Calculated properties

PBE0-D3(BJ) on r²SCAN+rVV10 geometries gives one HCl molecule in regular-density glassy SiO2 (structure created by bond switching) (remark: not checked against measurements; the glass is a bond-switching model) a median over 5 cells of the minimum solution energy (relative to the free gas, negative if bound) of -0.43 eV.
r2SCAN gives the (0001) surface of Ti5Si3 [P63/mcm] (Mn5Si3-type structure, 15.3 Å slab, relaxed in the 1×1 cell, cut between atomic planes 1.28 Å apart, with Ti outermost on one side and Ti and Si on the other, on the side cut with Ti and Si outermost, for the Ti atom 1.11 Å below the outermost atom) (remark: r2SCAN probably overstates the clean faces' magnetism) an out-of-plane displacement Δz from the bulk site (positive outward) of 0.17 Å, a lateral atomic relaxation from the bulk-truncated position of 0.00 Å, a Bader charge of 1.21 e, a nearest Ti–Si separation of 2.561 Å and an atomic magnetic moment of 0.09 μB.
HISS predicts that the Be-vacancy pair (Be_{Ga}–V_{Ga}) in wurtzite GaN (total magnetization (μB): 2 for q = -2, 1 for q = -3) (remark: the pair isn't bound at some charges) has a ΔQ (-2/-3) of 1.72 amu^½ Å and a peak atomic displacement for the -2/-3 charge-state pair of 0.11 Å.
G0W0@ωB97X-D3(BJ)//ωB97X-D3(BJ) predicts that gaseous TeMe(NHMe) (name: methyl(methylamido)tellurium) (remark: not checked against measurements) has a binding energy of occupied level 2, counted from the highest, with levels of like energy grouped of 9.2 eV, a binding energy of occupied level 3, counted from the highest, with levels of like energy grouped of 10.7 eV, a binding energy of occupied level 4, counted from the highest, with levels of like energy grouped of 12.5 eV, a binding energy of occupied level 5, counted from the highest, with levels of like energy grouped of 14.3 eV, a binding energy of occupied level 6, counted from the highest, with levels of like energy grouped of 14.6 eV and a binding energy of occupied level 7, counted from the highest, with levels of like energy grouped of 15.2 eV.